{"compound": "Sc₂MgO", "space_group": "P6₃/mmc", "system": "(101̄0) surface plane", "method": "r2SCAN", "work function Φ [eV]": 3.41}
{"compound": "RuPSe", "space_group": "P2₁/c", "method": "AMSET (on HSE06's bands)", "electron mobility (μe) in the PD [cm²/(V s)]": 56.4, "mobility μp of holes in the photodiode material [cm²/(V s)]": 206.0}
{"compound": "BaSn2S3", "space_group": "P21/m", "method": "r2SCAN+rVV10", "heat of formation [eV per atom]": -1.20}
{"compound": "Ag₂ZnO₄", "space_group": "I4₁/amd", "method": "r2SCAN+U", "mean atomic volume [Å³/atom]": 13.1}
{"compound": "CuHgMn2O6", "space_group": "P-1", "method": "r2SCAN+U", "mass density [g/cm^3]": 7.25, "energy above the convex hull of competing phases [meV/atom]": 33}
{"compound": "AlF₃", "space_group": "Pm3̄m", "expt.": "AlF3 (hexagonal, R-3c): formation enthalpy = -1504.1 kJ/mol (298 K)", "method": "r2SCAN", "heat of formation [eV per atom]": -3.86}
{"compound": "MgAl", "space_group": "P4/mmm", "method": "r2SCAN", "magnetization M [μB per atom]": 0.00}
{"compound": "HgBeSe2", "space_group": "I-42d", "method": "PBEsol, with the gap widened to HSE06's", "ion-clamped dielectric constant (Eg increased to the HSE06 value)": 7.6, "static dielectric constant ε0 with a scissor correction to the HSE06 gap": 14.5}
{"compound": "Ho₃SiS₂", "space_group": "Immm", "method": "r2SCAN", "mean atomic volume [Å³/atom]": 22.0}
{"compound": "Sn2SiTe6", "space_group": "C2/c", "method": "r2SCAN+rVV10", "max. principal κL (300 K, BTE, r2SCAN) [W/(m K)]": 0.66}
{"compound": "Zn₄Se₃S", "space_group": "R3m", "method": "AMSET without the carriers' screening of phonons (r2SCAN's bands fitted to HSE06's, with spin-orbit coupling)", "Fröhlich scattering fraction for electrons in the impurity-free crystal at 300 K [%]": 97, "n-type power factor anisotropy at 300 K (AMSET, best-axis peak over worst-axis value at the same doping)": 1.0, "n-type PF_max at 300 K (AMSET, best axis) [μW/(cm K²)]": 2.8, "n-type electrical conductivity from AMSET at a carrier density of 10¹⁹ cm⁻³ and T = 300 K [S/cm]": 275, "AMSET carrier mobility at an n-type doping level of 10¹⁹ cm⁻³ and T = 300 K [cm²/(V s)]": 171}
{"compound": "TaVB4", "space_group": "P6/mmm", "method": "r2SCAN", "largest local moment [μ_B]": 0.63, "saturation magnetic polarisation Js [T]": 0.00, "magnitude of the spin polarisation of the Fermi-level density of states [%]": 0.00, "energetic preference for ferromagnetism over the lowest-lying alternative ordering [meV per magnetic atom]": -8}